Relaxed structures from a DFT study of an O vacancy near the interface of HfO2 on Ge(001)

They can include metastable forms and reference structures, such as a clean host or a free molecule. Learned potentials proposed many of the starting structures, and made any amorphous part.

A periodic cell (Ge176H8Hf74O171, charge +2), relaxed in HSE06:
429
Lattice="11.3521 11.3521 0 -11.3521 11.3521 0 -0.0988 -0.4446 27.7928" pbc="T T T"
Ge 0.382 2.442 0.477
Ge -3.153 5.511 0.535
Ge -5.439 7.93 0.529
Ge 5.876 7.965 0.487
Ge -0.237 8.752 0.467
Ge 0.335 13.788 0.468
Ge -3.194 16.885 0.513
Ge -0.271 20.127 0.452
Ge -8.676 11.418 0.618
Ge 2.659 11.433 0.577
Ge 3.321 5.005 0.65
Ge -2.541 11.25 0.68
Ge 8.791 11.289 0.678
Ge -6.238 14.591 0.657
Ge 5.123 14.591 0.66
Ge 3.316 16.343 0.654
Ge -1.512 7.017 1.697
Ge -4.247 9.774 1.734
Ge 7.085 9.79 1.719
Ge -1.537 18.379 1.68
Ge 1.479 4.088 1.938
Ge 4.225 6.901 1.933
Ge -7.141 12.737 1.945
Ge 4.199 12.733 1.926
Ge 1.457 15.433 1.923
Ge 4.225 18.237 1.941
Ge 1.318 9.917 1.956
Ge 6.954 15.449 2.037
Ge -4.41 15.459 2.027
Ge 1.299 21.261 1.961
Ge -1.245 1.382 2.063
Ge -1.257 12.719 2.069
Ge -0.063 16.952 3.145
Ge -0.049 5.595 3.163
Ge 2.788 8.419 3.248
Ge -5.674 11.224 3.198
Ge 5.66 11.226 3.195
Ge 2.786 19.764 3.245
Ge -2.853 8.403 3.266
Ge -2.853 14.097 3.335
Ge 8.507 14.093 3.348
Ge -2.872 19.764 3.254
Ge 2.772 14.024 3.44
Ge 5.645 5.6 3.456
Ge 0.025 11.249 3.519
Ge -8.565 14.031 3.456
Ge 5.647 16.94 3.462
Ge 0.015 22.603 3.522
Ge 1.366 6.985 4.649
Ge 1.36 18.326 4.641
Ge -1.436 4.224 4.707
Ge -7.112 9.836 4.664
Ge 4.234 9.836 4.673
Ge -4.265 12.614 4.685
Ge 7.078 12.609 4.682
Ge -1.441 15.573 4.696
Ge -4.265 7.042 4.772
Ge 7.082 7.048 4.772
Ge -1.473 9.797 4.766
Ge -7.136 15.496 4.801
Ge 4.207 15.482 4.792
Ge -1.488 21.15 4.763
Ge -9.936 12.668 4.909
Ge 1.417 12.665 4.909
Ge 2.776 5.6 6.125
Ge -0.025 8.376 6.133
Ge 5.672 14.047 6.129
Ge -5.67 14.053 6.13
Ge 2.768 16.937 6.119
Ge -0.028 19.723 6.12
Ge -0.047 2.796 6.188
Ge -2.845 5.617 6.169
Ge -5.712 8.452 6.151
Ge 5.633 8.451 6.159
Ge -8.478 11.219 6.202
Ge -2.876 11.247 6.153
Ge 2.866 11.217 6.212
Ge 8.46 11.242 6.156
Ge -0.051 14.143 6.181
Ge -2.847 16.966 6.161
Ge -4.28 4.152 7.534
Ge 4.188 7.012 7.548
Ge -4.272 15.503 7.542
Ge 4.187 18.361 7.526
Ge 1.392 21.141 7.54
Ge -1.482 1.339 7.557
Ge 1.393 4.218 7.584
Ge -1.43 7.012 7.609
Ge 1.385 9.794 7.562
Ge -4.282 9.859 7.577
Ge 7.054 9.857 7.589
Ge -7.065 12.67 7.598
Ge -1.473 12.688 7.569
Ge 4.28 12.667 7.604
Ge 1.388 15.55 7.586
Ge -1.426 18.354 7.599
Ge -0.035 -0.112 8.921
Ge -5.739 5.574 8.92
Ge 5.621 5.57 8.934
Ge -2.862 2.78 8.992
Ge 2.839 2.783 8.955
Ge -0.017 5.603 9.029
Ge 2.777 8.398 9.01
Ge -2.844 8.472 9.003
Ge 8.508 8.461 8.986
Ge -0.042 11.237 8.958
Ge -5.664 11.254 9.023
Ge 5.673 11.258 9.04
Ge -2.855 14.126 9.002
Ge 2.826 14.113 8.971
Ge -0.019 16.94 9.025
Ge 2.78 19.742 8.991
Ge 1.381 1.34 10.276
Ge -4.32 7.019 10.295
Ge 7.053 7.008 10.302
Ge 1.386 12.666 10.327
Ge -1.407 4.163 10.423
Ge 4.224 4.196 10.436
Ge -7.135 9.82 10.355
Ge 4.202 9.828 10.386
Ge 9.934 9.871 10.438
Ge -4.25 12.696 10.419
Ge 7.098 12.709 10.416
Ge -1.401 15.503 10.438
Ge 4.209 15.556 10.417
Ge 1.349 7.033 10.484
Ge -1.427 9.875 10.49
Ge 1.355 18.37 10.464
Ge -2.854 5.688 11.702
Ge 5.623 8.374 11.739
Ge -8.561 11.301 11.67
Ge -2.85 17.017 11.725
Ge 0.026 2.676 11.799
Ge -5.754 8.361 11.751
Ge 2.774 11.271 11.762
Ge 0.022 14.012 11.832
Ge -5.688 14.089 11.818
Ge 5.648 14.118 11.797
Ge 2.743 5.582 11.874
Ge -2.814 11.358 11.903
Ge 8.578 11.369 11.851
Ge 2.736 16.921 11.876
Ge -0.018 19.82 11.926
Ge -0.017 8.47 11.983
Ge 7.042 9.914 13.031
Ge -4.128 4.136 13.076
Ge -4.357 9.884 13.078
Ge -7.213 12.69 13.147
Ge -4.111 15.45 13.111
Ge 4.192 6.995 13.232
Ge -9.913 9.998 13.213
Ge 4.15 12.724 13.157
Ge 1.325 4.142 13.279
Ge -7.2 6.991 13.254
Ge -1.497 7.002 13.323
Ge 1.324 15.486 13.305
Ge -1.471 18.358 13.304
Ge -1.335 1.352 13.391
Ge 1.444 9.949 13.364
Ge -1.346 12.693 13.43
Ge -5.477 5.667 14.335
Ge -5.475 16.997 14.324
Ge 5.534 11.2 14.41
Ge -2.302 3.319 14.498
Ge -0.565 5.084 14.477
Ge 8.167 8.363 14.501
Ge -5.949 11.095 14.45
Ge -0.561 16.447 14.502
Ge -3.202 8.348 14.55
Ge -8.332 8.754 14.563
Ge 3.201 8.779 14.616
Ge -2.286 14.659 14.569
Ge 2.62 2.541 14.656
O 6.78 7.194 14.718
Ge 2.617 13.885 14.7
Ge 0.281 0.101 14.845
O -4.664 7.267 14.764
Ge 0.239 11.46 14.953
O 4.422 10.028 15.225
O -7.097 9.942 15.293
O 1.499 1.335 15.467
H 6.347 11.888 15.524
O 1.458 12.713 15.541
H -5.153 11.787 15.566
H -0.145 5.33 15.915
H -0.108 16.763 15.918
O 2.044 19.572 15.894
O -5.498 16.576 16.046
O -5.438 5.211 16.051
O -7.855 14.18 16.131
O -2.786 3.106 16.174
O 2.692 8.439 16.228
O -3.355 8.828 16.247
O 7.951 8.812 16.206
O 3.531 14.121 16.16
O -0.338 21.966 16.213
O 3.043 5.604 16.336
O -2.739 14.391 16.251
O -0.436 10.805 16.418
O 3.211 16.913 16.351
O -2.932 6.054 16.688
O -2.878 17.259 16.685
Hf 6.639 7.135 16.867
Hf -4.872 7.179 16.907
O 0.112 7.907 16.983
O -6.712 7.98 17.231
O 5.035 8.068 17.28
Hf -3.846 4.232 17.436
Hf 1.895 6.894 17.387
O -9.08 10.665 17.394
O 4.412 11.965 17.44
Hf 2.244 18.277 17.419
Hf 3.996 4.38 17.532
Hf 4.157 9.854 17.528
O 2.182 10.683 17.451
O -3.126 11.881 17.539
O -6.959 12.034 17.473
O -5.57 14.388 17.516
O 5.833 14.375 17.52
Hf -3.873 15.539 17.48
Hf -7.154 9.934 17.64
O 8.313 11.845 17.587
Hf 4.087 15.655 17.586
Hf -8.901 12.707 17.693
Hf 2.49 12.678 17.71
O -5.153 10.339 17.84
O 0.441 17.358 17.809
O 0.271 5.639 17.862
O 6.263 10.341 17.924
O -1.104 19.92 17.877
Hf 0.397 9.698 18.016
Hf -5.037 12.507 18.05
Hf 6.359 12.454 18.006
O 2.189 3.336 18.125
Hf -1.475 6.743 18.111
Hf 8.32 9.801 18.085
Hf -3.106 9.872 18.105
O 2.227 14.722 18.117
Hf 0.44 21.404 18.109
O 0.408 1.021 18.2
Hf -1.551 18 18.163
O -5.487 5.668 18.386
O -5.436 17.005 18.392
O -3.841 7.804 18.531
O 7.805 7.72 18.564
O 0.505 12.615 18.598
Hf -1.576 12.93 18.585
Hf -1.516 1.467 18.687
O -1.467 8.684 18.666
O 1.964 8.316 18.847
O -0.887 15.007 18.845
O 1.874 19.802 18.809
O -2.989 5.304 18.946
O 2.827 5.659 18.877
O -3.353 14.042 18.944
O 2.971 17.026 18.888
O -0.849 3.417 19.004
O 8.073 14.078 18.961
O -2.999 16.569 19.013
O 9.95 10.701 19.116
O -1.486 10.986 19.179
Hf 0.926 15.736 19.204
Hf 0.907 4.321 19.278
O 4.097 9.905 19.558
O -7.251 9.917 19.655
O -8.506 12.523 19.773
O 2.907 12.52 19.777
O 0.916 10.304 19.906
O -5.589 12.26 19.938
O 5.826 12.271 19.888
O -7.073 15.102 19.88
O 4.325 15.083 19.887
Hf -4.534 6.497 19.954
O -3.723 10.184 20.048
O -10.361 10.5 20.027
Hf -4.496 17.808 19.964
O -1.062 6.18 20.117
O 7.74 10.162 20.064
O -1.096 17.807 20.082
Hf -2.284 4.071 20.427
O 6.015 8.164 20.54
Hf -2.259 15.32 20.494
O -5.356 8.174 20.624
Hf 1.021 12.264 20.639
O -1.199 1.364 20.744
Hf -8.884 9.13 20.743
Hf 2.503 9.154 20.681
Hf 5.805 10.25 20.691
O -1.372 13.182 20.673
O 1.207 14.33 20.741
O 1.26 2.934 20.798
Hf 3.429 5.443 20.827
Hf -5.585 10.26 20.846
Hf 3.459 16.77 20.848
Hf -6.96 13.419 20.884
Hf 4.484 13.411 20.919
O 1.313 16.862 20.922
O 1.27 5.478 21.002
Hf 1.175 0.913 21.098
Hf -2.009 10.344 21.089
Hf 9.422 10.503 21.181
O -3.469 5.486 21.335
O 3.376 7.367 21.307
O 3.395 18.707 21.295
O -3.477 16.764 21.355
O -5.953 5.771 21.496
O 5.387 5.777 21.473
O -0.909 4.007 21.921
Hf -0.366 6.762 21.913
O -1.906 8.513 21.866
O -0.851 15.771 21.855
Hf -0.386 18.046 21.918
O -1.884 19.981 21.939
O -3.289 3.075 22.013
O 0.867 8.371 22.004
O 4.183 9.58 22.04
O 2.016 10.888 22.005
O 0.902 19.66 22.037
O -7.17 9.534 22.136
O -0.472 11.234 22.15
O -3.275 14.406 22.109
O -9.279 10.747 22.177
O 5.416 11.72 22.283
Hf -6.22 7.733 22.448
Hf 5.148 7.778 22.394
O 10.972 11.046 22.407
O -3.056 11.515 22.402
O 8.316 11.64 22.437
O -5.934 11.699 22.402
O -8.272 13.029 22.391
O 3.049 4.397 22.512
O 3.204 13.131 22.453
O 3.04 15.771 22.537
Hf 1.011 3.957 22.586
O -6.046 14.445 22.551
O 5.351 14.497 22.552
Hf 1.012 15.315 22.555
O 6.738 9.323 22.702
Hf -1.723 1.961 22.791
Hf -4.573 4.531 22.754
O -4.602 9.29 22.757
Hf -1.771 13.156 22.777
Hf -4.618 15.862 22.758
O 0.407 1.99 23.211
O 6.765 6.787 23.348
Hf 0.635 9.908 23.336
Hf 3.621 11.258 23.32
O 0.286 13.46 23.277
O -1.783 6.455 23.386
O -4.587 6.747 23.387
Hf -7.699 11.217 23.44
O -1.791 17.837 23.407
O 0.702 5.794 23.494
O 0.764 17.152 23.499
Hf 0.658 21.075 23.497
Hf -2.984 8.169 23.679
Hf 8.376 8.204 23.666
Hf 6.746 11.173 23.845
Hf -4.578 11.146 23.943
Hf -7.531 14.607 23.971
Hf 3.824 14.587 23.972
O 2.449 9.792 24.23
O 4.593 7.515 24.32
O -0.983 9.058 24.33
O -1.784 3.401 24.43
O -6.756 7.466 24.378
O -8.856 9.772 24.383
O -1.849 14.715 24.431
O -0.983 20.339 24.492
O 1.783 3.672 24.612
O -1.927 12.228 24.629
O 9.521 12.328 24.647
O 1.801 15.031 24.618
O -3.969 4.638 24.679
O 4.984 10.491 24.665
O -4.021 16.031 24.661
O 4.828 4.753 24.763
O -6.317 10.449 24.76
O 4.864 16.075 24.81
O -3.321 9.85 24.941
O 8.029 9.925 24.872
O -8.292 12.76 24.886
O 3.027 12.752 24.88
O -4.446 12.938 24.932
O 6.923 12.947 24.872
O 0.361 11.182 25.031
Hf -2.008 5.391 25.078
O -10.965 11.137 25.133
Hf -2.052 16.729 25.063
Hf 1.061 1.692 25.175
Hf 1.05 13.097 25.16
Hf -5.266 6.285 25.314
Hf 6.074 6.338 25.275
Hf 1.445 5.719 25.44
Hf 1.427 17.051 25.448
O -3.214 7.026 25.48
O -3.251 18.389 25.478
Hf 3.636 8.851 25.579
Hf -1.529 10.526 25.599
Hf 9.803 10.576 25.602
Hf -7.69 8.788 25.677
O 2.187 7.499 25.752
Hf -2.849 13.642 25.805
Hf 8.481 13.669 25.779
O 2.181 18.824 25.815
O -0.353 5.711 26.143
O -0.384 17.022 26.121
O -0.266 2.356 26.63
O 5.229 7.837 26.649
O -0.346 13.678 26.62
O -6.083 7.79 26.69
O -2.707 4.113 26.943
O 2.576 4.865 26.875
O -2.758 15.466 26.93
O 2.558 16.18 26.882
H 0.316 19.299 26.947
H 0.364 7.932 26.966
O -2.734 11.826 27.016
O 8.601 11.872 27.008
H -5.878 13.75 27.037
H 5.487 13.752 27.039
O 3.317 9.976 27.203
O -7.977 9.927 27.299
O -4.625 6.038 27.618
O -1.434 9.676 27.591
O 9.886 9.709 27.59
O -9.795 12.236 27.575
O 1.511 12.24 27.556
O -4.668 17.414 27.596

A periodic cell (Ge176H8Hf74O171, charge +1, net moment 1 μB), relaxed in HSE06:
429
Lattice="11.3521 11.3521 0 -11.3521 11.3521 0 -0.0988 -0.4446 27.7928" pbc="T T T"
Ge 0.352 2.47 0.538
Ge -5.516 7.998 0.524
Ge 5.873 7.974 0.451
Ge -0.259 8.771 0.464
Ge 0.334 13.803 0.496
Ge -3.201 16.898 0.496
Ge -0.246 20.125 0.474
Ge 3.286 5.049 0.598
Ge -3.23 5.59 0.596
Ge -8.698 11.443 0.622
Ge 2.667 11.431 0.579
Ge -6.262 14.621 0.627
Ge -2.561 11.262 0.689
Ge 5.109 14.621 0.67
Ge 3.304 16.384 0.693
Ge 8.807 11.258 0.771
Ge -1.531 7.051 1.722
Ge -4.278 9.801 1.741
Ge 7.081 9.768 1.737
Ge -1.527 18.373 1.676
Ge 1.48 4.122 1.944
Ge 4.222 6.915 1.909
Ge 4.212 12.736 1.921
Ge -7.147 12.762 1.933
Ge 1.46 15.439 1.948
Ge 1.309 9.926 1.954
Ge -4.418 15.468 2.008
Ge 4.217 18.263 1.983
Ge 1.312 21.267 1.984
Ge -1.242 1.383 2.127
Ge -1.264 12.724 2.076
Ge 6.929 15.466 2.072
Ge -0.056 5.615 3.173
Ge 2.791 8.426 3.24
Ge 5.672 11.23 3.198
Ge -5.688 11.251 3.208
Ge -0.061 16.957 3.16
Ge -2.875 8.43 3.276
Ge -2.861 14.109 3.335
Ge -2.86 19.751 3.259
Ge 2.781 19.777 3.286
Ge 5.645 5.612 3.438
Ge 2.785 14.023 3.442
Ge 8.501 14.107 3.374
Ge 0.023 11.259 3.522
Ge -8.56 14.055 3.453
Ge 5.638 16.96 3.497
Ge -11.316 11.252 3.558
Ge -1.427 4.23 4.723
Ge 1.376 6.991 4.652
Ge -7.106 9.848 4.686
Ge 4.246 9.837 4.669
Ge -4.263 12.623 4.694
Ge 7.083 12.607 4.7
Ge -1.437 15.577 4.702
Ge 1.357 18.327 4.667
Ge 7.093 7.041 4.769
Ge -4.258 7.051 4.792
Ge -1.473 9.808 4.766
Ge -7.122 15.506 4.797
Ge 4.206 15.48 4.807
Ge -1.478 21.142 4.773
Ge -9.912 12.681 4.922
Ge 1.426 12.67 4.907
Ge 2.789 5.597 6.126
Ge -0.018 8.383 6.126
Ge 5.675 14.047 6.14
Ge -5.664 14.062 6.136
Ge 2.772 16.93 6.137
Ge -0.026 19.722 6.144
Ge -0.034 2.792 6.2
Ge -2.836 5.621 6.182
Ge 5.653 8.45 6.154
Ge -5.704 8.456 6.169
Ge -8.466 11.227 6.225
Ge 2.878 11.22 6.2
Ge 8.473 11.233 6.167
Ge -2.868 11.25 6.159
Ge -0.035 14.148 6.185
Ge -2.838 16.97 6.17
Ge -4.267 4.143 7.541
Ge 4.214 7.007 7.54
Ge 1.405 9.797 7.545
Ge -4.257 15.504 7.544
Ge 4.203 18.346 7.537
Ge -1.464 1.324 7.568
Ge 1.419 4.203 7.592
Ge -1.406 7.01 7.605
Ge -4.26 9.85 7.589
Ge 7.077 9.839 7.603
Ge -7.046 12.673 7.611
Ge -1.45 12.686 7.564
Ge 4.288 12.656 7.605
Ge 1.398 15.548 7.611
Ge -1.422 18.354 7.623
Ge 1.401 21.14 7.557
Ge -0.023 -0.124 8.949
Ge -5.717 5.563 8.938
Ge 5.644 5.569 8.94
Ge -0.015 11.232 8.947
Ge -2.854 2.762 8.993
Ge 2.856 2.764 8.982
Ge 0.002 5.593 9.016
Ge 2.8 8.399 8.983
Ge -2.819 8.453 9.011
Ge 8.528 8.454 9.033
Ge 5.687 11.245 9.032
Ge -5.636 11.254 9.023
Ge -2.827 14.129 8.988
Ge 2.846 14.101 8.985
Ge -0.005 16.948 9.049
Ge 2.797 19.727 8.993
Ge 1.398 1.313 10.31
Ge -4.271 6.981 10.319
Ge 7.069 6.986 10.339
Ge -7.098 9.795 10.335
Ge 1.402 12.653 10.335
Ge -1.377 4.134 10.401
Ge 4.259 4.188 10.439
Ge 1.384 7.028 10.441
Ge 4.226 9.807 10.373
Ge -4.205 12.698 10.4
Ge 7.114 12.677 10.415
Ge -1.389 15.499 10.444
Ge 4.243 15.529 10.437
Ge -1.386 9.859 10.474
Ge 9.952 9.874 10.495
Ge 1.372 18.381 10.494
Ge -2.81 5.617 11.722
Ge -5.705 8.357 11.737
Ge -8.528 11.237 11.669
Ge 2.8 11.242 11.748
Ge 0.006 2.639 11.809
Ge 2.751 5.579 11.841
Ge 5.624 8.357 11.759
Ge 0.033 14.012 11.83
Ge -5.629 14.08 11.807
Ge 5.69 14.079 11.819
Ge -2.824 16.991 11.768
Ge -2.756 11.364 11.87
Ge 8.602 11.394 11.9
Ge 2.757 16.9 11.871
Ge 0.021 8.435 11.95
Ge 0.031 19.841 11.996
Ge -4.285 9.897 13.042
Ge 7.048 9.903 13.034
Ge -4.028 4.024 13.124
Ge -7.165 12.662 13.07
Ge 1.329 4.137 13.21
Ge -7.123 6.936 13.213
Ge 4.184 6.962 13.24
Ge 4.165 12.684 13.159
Ge -4.07 15.411 13.17
Ge -1.427 6.95 13.302
Ge 1.479 9.899 13.328
Ge -9.832 9.997 13.321
Ge 1.338 15.472 13.304
Ge -1.435 18.345 13.336
Ge -1.315 12.684 13.433
Ge -1.2 1.239 13.484
Ge -5.407 5.598 14.267
Ge -5.475 16.97 14.313
Ge -5.85 11.135 14.406
Ge 5.503 11.132 14.431
Ge 2.803 2.689 14.509
Ge -0.52 5.042 14.504
Ge -3.116 8.335 14.471
Ge 8.177 8.338 14.495
Ge -8.142 8.722 14.536
Ge -0.524 16.436 14.541
Ge -2.203 3.208 14.611
Ge 3.174 8.707 14.642
O -4.523 7.177 14.65
O 6.798 7.174 14.717
Ge 2.618 13.852 14.675
Ge -2.228 14.631 14.651
Ge 0.265 11.394 14.899
O -6.883 9.891 15.207
O 4.39 9.957 15.233
Ge -10.692 11.474 15.23
O 1.77 1.577 15.523
H -5.063 11.858 15.524
O 1.474 12.652 15.524
H 6.311 11.795 15.562
O -7.341 14.632 15.566
H -0.042 5.337 15.913
O -5.445 5.175 15.986
O -5.494 16.601 16.05
H -0.068 16.706 15.963
O 3.52 14.164 16.114
O 2.963 5.673 16.169
O -8.719 8.436 16.151
O -3.286 8.754 16.188
O 8.023 8.802 16.218
O -2.638 2.998 16.33
O 2.594 8.446 16.253
O -0.441 10.676 16.309
O 3.005 16.926 16.307
O -2.601 14.365 16.366
O -2.843 5.907 16.698
O -2.859 17.269 16.74
Hf -4.659 7.066 16.787
Hf 6.632 7.113 16.872
O -9.938 10.842 16.856
O 0.039 7.761 17.021
O 0.034 19.186 16.962
O -6.399 7.836 17.212
O 4.977 8.013 17.213
Hf 4.108 4.468 17.265
O -7.222 11.731 17.282
O 4.27 11.844 17.317
Hf 1.865 6.8 17.396
Hf 1.894 18.196 17.366
Hf -3.877 4.142 17.511
Hf -7.235 9.544 17.525
Hf 4.009 9.752 17.55
O -5.527 14.3 17.474
O 5.745 14.352 17.496
Hf 4.001 15.72 17.527
O 2.062 10.622 17.554
O -3.323 11.887 17.564
O 7.962 11.903 17.579
Hf -3.839 15.493 17.555
O 10.09 10.899 17.683
Hf 2.389 12.63 17.702
O 2.439 3.215 17.799
O -5.242 10.189 17.804
Hf -5.292 12.317 17.84
Hf -9.018 12.572 17.76
O 0.34 5.481 18.004
Hf 0.255 9.618 18.01
Hf 6.092 12.425 17.994
O 0.28 17.029 18.018
Hf 0.221 20.898 18.01
Hf -3.17 9.8 18.082
Hf 8.238 9.856 18.054
O 2.235 14.664 18.108
Hf -1.425 6.627 18.18
O 6.082 10.253 18.184
Hf -1.533 18.063 18.236
O -5.487 5.54 18.349
Hf -1.703 1.524 18.446
O -5.427 16.936 18.384
O 0.457 1.544 18.523
O -3.835 7.763 18.499
O 7.622 7.745 18.555
O 0.464 12.605 18.577
Hf -1.665 12.913 18.557
O 2.177 19.812 18.637
O 3.049 5.675 18.692
O -1.511 8.569 18.707
O -1.48 20.034 18.811
O 1.862 8.283 18.862
O -1.509 10.881 18.871
O 2.841 17.031 18.858
O -1.02 3.458 19.031
O -3.041 5.322 18.97
O 7.982 14.124 19.024
O -0.906 14.846 19.017
O -3.005 16.647 19.029
Hf 0.927 3.828 19.097
O -3.289 14.138 19.071
Hf 0.914 15.56 19.281
O -7.252 9.881 19.543
O 3.975 9.833 19.584
O -8.565 12.384 19.742
O -10.496 10.241 19.782
O -5.67 12.203 19.769
O 2.866 12.473 19.755
Hf -4.618 6.494 19.887
O 5.689 12.306 19.901
O -7.158 14.988 19.893
O 4.224 15.111 19.912
O -3.664 10.193 20.048
O 0.649 10.208 19.992
O 7.808 10.367 19.986
Hf -4.54 17.812 19.97
O -1.122 6.18 20.243
O -1.153 17.567 20.239
O 9.943 12.191 20.299
Hf -2.344 4.148 20.481
Hf -2.298 15.407 20.518
O -5.408 8.188 20.56
Hf 5.761 10.241 20.567
Hf 0.989 12.189 20.634
O -1.331 12.712 20.627
Hf 0.755 0.692 20.711
O 1.339 5.087 20.694
Hf 3.379 5.345 20.666
O 6.079 8.195 20.689
Hf 2.378 9.094 20.677
Hf -8.84 9.167 20.675
Hf -5.576 10.261 20.72
O 1.063 2.659 20.837
Hf 3.366 16.784 20.836
Hf -6.998 13.322 20.865
O 1.22 14.204 20.853
Hf -1.88 10.5 20.981
Hf 4.403 13.45 20.952
O 1.232 16.764 20.982
O 3.246 7.298 21.241
O 3.335 18.735 21.248
O -3.548 5.594 21.334
O 5.335 5.755 21.445
O -3.544 16.797 21.399
O -6.038 5.808 21.485
Hf 9.047 10.521 21.517
O -1.891 8.628 21.903
O -0.964 3.885 21.958
Hf -0.539 6.891 21.984
O 4.249 9.527 22.044
O -7.229 9.59 22.042
O -9.387 10.842 21.979
O 2.045 10.828 21.963
O -0.925 15.238 21.978
Hf -0.364 18.157 21.96
O 0.953 19.699 22.029
O -1.717 19.958 22.024
O -3.354 3.215 22.061
O 0.858 8.356 22.084
O -3.324 14.368 22.063
O -5.971 11.719 22.249
Hf 4.94 7.661 22.346
O -0.431 11.22 22.321
O 10.878 11.15 22.302
O 5.42 11.705 22.285
Hf -6.269 7.788 22.394
O -3.032 11.542 22.373
Hf 1.031 3.896 22.499
O 3.034 4.419 22.471
O 7.314 9.699 22.542
O -8.21 13.115 22.473
O 3.179 13.113 22.499
O -6.054 14.394 22.481
O 3.02 15.758 22.546
O 8.301 12.001 22.632
O 5.323 14.519 22.581
Hf 1 15.243 22.636
O -4.671 9.338 22.692
Hf -4.667 15.774 22.735
Hf -4.659 4.632 22.751
Hf -1.701 13.229 22.782
Hf -1.781 2.219 23.034
O 0.653 5.779 23.329
Hf 3.643 11.243 23.294
Hf -7.766 11.273 23.335
O 0.278 2.121 23.422
O -1.898 6.496 23.43
O -4.661 6.84 23.369
O 6.722 7.103 23.361
Hf 0.619 9.894 23.414
O 0.335 13.407 23.432
O -1.793 17.834 23.397
Hf 0.597 21.188 23.397
O 0.673 17.101 23.506
Hf -3.065 8.269 23.642
Hf 8.446 8.247 23.725
Hf -4.599 11.227 23.811
Hf 6.76 11.256 23.902
Hf -7.549 14.604 23.912
Hf 3.818 14.603 24.009
O 4.469 7.462 24.289
O -6.823 7.558 24.331
O -8.919 9.839 24.259
O 2.463 9.847 24.251
O -1.015 9.049 24.384
O -1.875 14.735 24.459
O -0.969 20.418 24.514
O -1.962 3.493 24.581
O 1.816 3.738 24.591
O 4.931 4.773 24.583
O 5.023 10.429 24.63
O -6.374 10.533 24.644
O -1.916 12.266 24.632
O -3.99 16.149 24.568
O -4.094 4.781 24.681
O 1.825 15.04 24.694
O 9.522 12.414 24.829
O 4.758 16.159 24.834
O -3.379 9.936 24.872
O 3.088 12.745 24.92
O -8.321 12.787 24.907
O -4.455 12.989 24.871
O 8.032 9.987 24.968
O 6.9 12.985 25.031
O 0.353 11.149 25.145
O -10.973 11.193 25.107
Hf -2.031 16.736 25.059
Hf 1.062 1.747 25.242
Hf -2.162 5.5 25.169
Hf 6.096 6.392 25.193
Hf 1.396 5.745 25.333
Hf -5.367 6.381 25.296
Hf 1.108 13.049 25.26
O -3.327 7.153 25.504
Hf 1.427 17.08 25.456
O -3.218 18.411 25.488
Hf 3.611 8.84 25.566
Hf -7.76 8.881 25.601
Hf -1.576 10.55 25.597
O 2.102 7.542 25.669
Hf 9.818 10.621 25.675
O 2.132 18.893 25.731
Hf -2.865 13.636 25.802
Hf 8.446 13.659 25.98
O -0.39 5.755 26.051
O -0.375 17.054 26.146
O 5.232 7.847 26.607
O -0.302 2.423 26.708
O -6.194 7.851 26.692
O -0.339 13.698 26.656
O 2.542 4.973 26.835
O -2.794 15.485 26.9
O 2.539 16.319 26.948
O -2.79 4.209 26.991
H 0.334 7.931 26.963
O -2.774 11.835 27.023
H -5.889 13.761 27.015
H 0.348 19.325 26.963
O 8.584 11.882 27.141
H 5.495 13.801 27.051
O -8.05 10 27.232
O 3.307 9.959 27.204
O -1.471 9.683 27.593
O 9.914 9.724 27.642
O -9.844 12.258 27.615
O 1.539 12.275 27.576
O -4.666 17.431 27.583
O -4.686 6.112 27.651
